Simulation summary

When the reaction CO2* → CO* + O* on Mo(110) precovered with 5.3 C per nm² (1.12 nm² cell) is calculated with RPBE//rev-vdW-DF2 (remark: the surface itself rearranges; the layer rearranges into a lower form than its reference; the layer has a lower arrangement that the search missed), the reverse activation barrier from the separately adsorbed products is 1.72 eV.